Formula, System, Method, Remark, Result
bare Mo(110), "reaction [C4H9S]* + Mo(C6H6)2 → [C4H9S]Mo(C6H6)* + C6H6 at a full inhibitor layer of butanethiol (bound by BuSH → C4H9S* + ½ H2; 5.9 per nm²), less one molecule per cell,, 1.54 nm² cell", optB88-vdW//r2SCAN+rVV10, "not checked against measurements; a structure isn't fully relaxed; from a constrained structure, not a true saddle; its electronic state is in doubt", saddle-point energy relative to the isolated reactants 4.62 eV
bare C54-TiSi2(001), "reaction [C6H6N]* + MoCl5 → Cl* + [C6H6N]MoCl4 at a full inhibitor layer of aniline (bound by aniline → C6H6N* + H*; 4.5 per nm²), 1.57 nm² cell", r2SCAN+rVV10, "not checked against measurements; from a constrained structure, not a true saddle; the slab has a lower form", saddle-point energy relative to the isolated reactants 0.74 eV
PSG with a cation fraction P/(P + Si) of 1/9 (model Si32P4O74), "reaction P-O + NH3 → P-NH2 + H-O of one molecule with one P-O bond, P–O scission at a site chosen as representative, 1.56 Å bond, target P bound to 4 O, leaving-group O shared by 1 P and 1 Si with a bridging angle of 143°", r2SCAN on r2SCAN+rVV10 geometries, "barely checked against measurements; the glass is a bond-switching model; probably about 0.2 eV too low, to judge by coupled cluster on molecules; the highest of 2 saddles; the H passes by way of another atom; a higher saddle may lie on the way", energy of the activated complex relative to the free gas and the bare glass 1.73 eV
a-SiO2 with an OH site density of 4.1 sites/nm², "reaction O-H* + MoO2Cl2 → O-MoO2Cl* + HCl at a full inhibitor layer of butanoic acid (bound by nPrCOOH + OH* → C4H7O2* + H2O; 3.4 per nm²), less one molecule per cell,, simulation cell cross-section 1.45 nm²", ωB97M-V//r2SCAN+rVV10, not checked against measurements; one patch of a glass that a learned potential made; the slab has a lower form, "saddle-point energy relative to the isolated reactants -0.31 eV; E_TS − E_IS, with the adsorbed state as initial state (IS) 0.48 eV; reaction energy to the adsorbed products, relative to the separated reactants -0.58 eV; net reaction energy with reactants and products at infinite separation -0.33 eV"
clean W(110), "reaction Hf(NMe2)4 → Hf(NMe2)3* + NMe2* (Hf(NMe2)4 = tetrakis(dimethylamido)hafnium) at a full inhibitor layer of diethyl sulfide (bound by Et2S → C2H5S* + C2H5*; 2.7 per nm²), less one molecule per cell,, simulation cell cross-section 1.48 nm²", rev-vdW-DF2//r2SCAN+rVV10, "not checked against measurements; from a constrained structure, not a true saddle; the inhibitors move aside, over an unknown barrier; the top may be a constrained point on the way into the layer", "saddle-point energy relative to the isolated reactants 0.18 eV; change in transition-state energy due to the inhibitor (inhibited − uninhibited, most favorable site on each) 3.18 eV"
a-Al2O3 with an OH site density of 7.2 sites/nm², "reaction [C2H5S]* + MoO2Cl2 → Cl* + [C2H5S]MoO2Cl at a full inhibitor layer of ethanethiol (bound by EtSH + OH* → C2H5S* + H2O; 4.5 per nm²), simulation cell cross-section 1.11 nm²", optB88-vdW//r2SCAN+rVV10, not checked against measurements; one patch of a glass that a learned potential made; the slab has a lower form, "saddle-point energy relative to the isolated reactants -0.50 eV; E_TS − E_IS, with the adsorbed state as initial state (IS) 0.51 eV; reaction energy to the adsorbed products, relative to the separated reactants -1.05 eV; net reaction energy with reactants and products at infinite separation -0.10 eV"
amorphous Si3N4 with surface densities of 4.3 NH2 and 4.3 NH per nm², "reaction [C2H3O2]* + Ru(dmpd)2 → dmpd* + [C2H3O2]Ru(dmpd) (Ru(dmpd)2 = bis(2,4-dimethylpentadienyl)ruthenium) at a full inhibitor layer of acetic acid (bound by AcOH + NH2* → C2H3O2* + NH3; 4.3 per nm²), simulation cell cross-section 1.16 nm²", ωB97M-V//r2SCAN+rVV10, "not checked against measurements; from a constrained structure, not a true saddle; its edge-sharing tetrahedra may be unusually reactive; one patch of a glass that a learned potential made; the slab has a lower form", "saddle-point energy relative to the isolated reactants 4.66 eV; E_TS − E_IS, with the adsorbed state as initial state (IS) 5.61 eV"
bare Ru(0001), "reaction HfCp(NMe2)3 → C11H22HfN3* + H* (by C-H scission; HfCp(NMe2)3 = (cyclopentadienyl)tris(dimethylamido)hafnium) at a full inhibitor layer of benzenethiol (bound by PhSH → C6H5* + S* + ½ H2; 1.9 per nm²), less one molecule per cell,, 1.57 nm² cell", r2SCAN+rVV10, not checked against measurements, "saddle-point energy relative to the isolated reactants -1.47 eV; E_TS − E_IS, with the adsorbed state as initial state (IS) 0.70 eV; change in transition-state energy due to the inhibitor (inhibited − uninhibited, most favorable site on each) 1.58 eV; reaction energy to the adsorbed products, relative to the separated reactants -2.27 eV"